Calculated properties

Formula; Space group; Method; Result; measured
ScTe2; #164; DFT (LDA); "mass per unit volume 6.09 g cm⁻³; energy relative to competing phases 131 meV/atom; DOS at E_F 0.60 per eV per atom"; -
Lu15Ti7WO39(OH); P1; r2SCANh; mass per unit volume 7.07 g cm⁻³; -
Bi7Li6Te14; #10; r2SCAN+rVV10; "mass per unit volume 6.75 g cm⁻³; energy relative to competing phases 21 meV/atom; atomization energy per atom 2.86 eV per atom"; -
Gd8O32OsTa7; #5; DFT-r2SCAN; "mass per unit volume 8.83 g cm⁻³; energy relative to competing phases 12 meV/atom; atomization energy per atom 7.24 eV per atom"; -
Mn2Pd6B; Fm-3m; DFT-r2SCAN; "mass per unit volume 9.78 g cm⁻³; energy relative to competing phases -57 meV/atom; atomization energy per atom 4.58 eV per atom; DOS at E_F 0.18 per eV per atom"; -
Al3C3Sc; #62; r2SCAN+rVV10; "mass per unit volume 3.33 g cm⁻³; energy relative to competing phases -86 meV/atom; atomization energy per atom 6.02 eV per atom"; -
Al3C4Hf2; #194; DFT-r2SCAN; "mass per unit volume 7.65 g cm⁻³; energy relative to competing phases 0 meV/atom; atomization energy per atom 6.61 eV per atom; DOS at E_F 0.09 per eV per atom"; -
AgO3Os; #216; DFT-r2SCAN; "mass per unit volume 8.73 g cm⁻³; atomization energy per atom 4.71 eV per atom; DOS at E_F 0.223 per eV per atom"; -
CoInY2; #123; DFT-r2SCAN; "mass per unit volume 6.31 g cm⁻³; energy relative to competing phases 45 meV/atom; atomization energy per atom 4.22 eV per atom; DOS at E_F 0.44 per eV per atom"; -
O3RaSc; #221; DFT-r2SCAN; "mass per unit volume 7.02 g cm⁻³; energy relative to competing phases 92 meV/atom; atomization energy per atom 5.78 eV per atom; DOS at E_F 0.69 per eV per atom"; -
Pd16Sc6Sn7; #225; DFT-r2SCAN; "mass per unit volume 8.79 g cm⁻³; energy relative to competing phases 73 meV/atom; atomization energy per atom 4.62 eV per atom; DOS at E_F 0.53 per eV per atom"; -
CuLa3S7Sn; #173; DFT-r2SCAN; "mass per unit volume 4.81 g cm⁻³; energy relative to competing phases -34 meV/atom; atomization energy per atom 5.08 eV per atom"; density = 4.922 g/cm³ (hexagonal, calculated from X-ray cell)